Simulation summary

GaAlNP [P3m1, #156] | RPBE (remark: doubtful: it includes the strain energy of another functional's geometry) | formation energy from the elements -0.39 eV/atom
ordered Mo$_{0.75}$W$_{0.25}$SSe, two-dimensional structure | HSE06@PBE | calculated band-gap energy 2.16 eV
Ba2CaMoO6 [Fm-3m], (110) surface, 11.8 Å film | DFT (PBEsol) | calculated min. direct gap 2.189 eV
Ti$_2$SO [Imm2, #44], neutral O vacancy, 32-atom host supercell, chemical potentials taken from the elemental phases | DFT-LDA (remark: doubtful: it includes the strain energy of another functional's geometry) | formation energy 5.84 eV
(001)-oriented face-centered cubic Tc surface, slab thickness = 3.9 Å | DFT-LDA (remark: doubtful: it includes the strain energy of another functional's geometry) | surface energy σ 3.21 J/m²
(11$\bar{2}$0)-oriented CsICl$_2$ surface [R$\bar{3}$m, #166], slab thickness = 6.0 Å | DFT-LDA | surface energy σ 0.13 J/m²
Rh [Fm-3m] | LDA (VWN) | density of states N(E) averaged over approximately E$_F$ ± 0.2 eV 1.261 states/eV per atom | mean Fermi speed 6.257 10⁵ m/s
Sc$_2$InN$_3$ [C2/m, #12], Pb substitutional on In, Pb doping level: 25% | DFT (PBE) (remark: doubtful: the moment doesn't fit the electron count, so bands are partly filled on this k-mesh) | calculated maximum bandgap in the neighbourhood of the Fermi energy 0.810 eV | calculated E$_{LUMO}$ − E$_{HOMO}$ 0.000 eV